(101)-oriented Lu1 Pb2 surface in I4/mmm, #139, slab thickness = 10.9 Å by SevenNet-0 (machine-learned potential) → surface energy γ 0.38 J/m²
(110)-oriented Al3 Ni1 Pt1 Ru1 surface in P4mm, #99, slab thickness = 6.4 Å by r²SCAN → surface energy γ 1.73 J/m²
(100)-oriented Cl4 I1 Rb5 surface in C2/m, #12, slab thickness = 13.6 Å by GGA-PBEsol → surface energy γ 0.23 J/m²
Cs2AgCl7 in I4/mmm, (010) surface, 7.6 Å film by PBEsol+D3(BJ) (remark: doubtful: it includes the strain energy of another functional's geometry) → surface energy γ 0.22 J/m²
(110)-oriented Au1 Ca5 Zn4 surface in P4/mmm, #123, slab thickness = 10.2 Å by r²SCAN → surface energy γ 0.72 J/m²
CrPd8 in I4/mmm, (100) surface, 16.4 Å film by PET-OMat-S (machine-learned potential) (remark: not the ground state) → surface energy γ 1.65 J/m²
(110)-oriented Cu4 Pd1 Pt5 surface in P4/mmm, #123, slab thickness = 5.8 Å by HSE (remark: doubtful: it includes the strain energy of another functional's geometry) → surface energy γ 1.83 J/m²
(001)-oriented Mo3 Nb1 V1 surface in Cmcm, #63, slab thickness = 6.6 Å by HSE (remark: doubtful: it includes the strain energy of another functional's geometry) → surface energy γ 3.13 J/m²
(101)-oriented Co3 Ni2 Pd1 surface in P4/mmm, #123, slab thickness = 4.9 Å by HISS (remark: doubtful: it includes the strain energy of another functional's geometry) → surface energy γ 1.41 J/m²
(010)-oriented Ca1 Pt1 Si1 surface in P21/c, #14, slab thickness = 8.6 Å by MS1 (remark: doubtful: it includes the strain energy of another functional's geometry) → surface energy γ 1.11 J/m²
(100)-oriented Ge2 Ir1 Ti2 surface in P4/mnc, #128, slab thickness = 12.8 Å by SOGGA (remark: doubtful: it includes the strain energy of another functional's geometry) → surface energy γ 1.88 J/m²
(110)-oriented Ga3 Mg4 Pt2 surface in C2/m, #12, slab thickness = 8.1 Å by HSE (remark: doubtful: it includes the strain energy of another functional's geometry) → surface energy γ 1.23 J/m²
(010)-oriented Mo1 W1 surface in Cmme, #67, slab thickness = 6.7 Å by r²SCAN → surface energy γ 3.33 J/m²
(111)-oriented N1 Ni8 surface in Fm-3m, #225, slab thickness = 16.4 Å by optPBE-vdW (remark: doubtful: it includes the strain energy of another functional's geometry) → surface energy γ 1.99 J/m²
Pt4Ni3Ga in I4/mmm, (100) surface, 3.8 Å film by r²SCAN → surface energy γ 2.05 J/m²
(001)-oriented cubic dizirconium carbide surface in Fd-3m, #227, slab thickness = 9.3 Å by GGA-PBEsol → surface energy γ 1.94 J/m²